Calculated properties

| formula | space group | theory | result |
|---|---|---|---|
| Sr2Bi2NiMnGe2O12 | Cc, no. 9 | DFT (r2SCAN) | max. atomic moment 2.47 μ_B; μ_0M 0.25 T; energy change from FM to the most stable non-FM ordering 5 meV per magnetic atom |
| NiRhSe4 (nickel rhodium selenide) | P21/c, no. 14 | DFT (r2SCAN) | shear modulus G 54 GPa; Young's modulus (Y) 135 GPa |